Calculated properties

| crystal | system | theory | remark | ¹⁷O Fermi contact term [MHz] | ¹⁷O hyperfine principal value (smallest in magnitude) [MHz] | principal ¹⁷O HFCC (middle in magnitude) [MHz] | ¹⁷O hyperfine principal value (largest in magnitude) [MHz] |
|---|---|---|---|---|---|---|---|
| low-density a-InGaZnO4 model with ρ = 5.53 g·cm⁻³ | O atom (neighbours Ga at 1.81 Å (which has 4 O), Zn at 1.97 Å (4 O), In at 2.15 Å (5 O); 2.81 Å from the defect) at an O vacancy (charge +1; the missing O was bonded to 2 In and 1 Ga; nearest metals Ga at 1.3 Å, In at 1.9 Å, In at 2.7 Å, Ga at 3.3 Å and Zn at 3.6 Å) | DFT-r2SCAN | not checked against measurements; a learned potential made the glass; this form is never the stable one in HSE06 | -26.2 | -16.0 | -16.1 | -46.6 |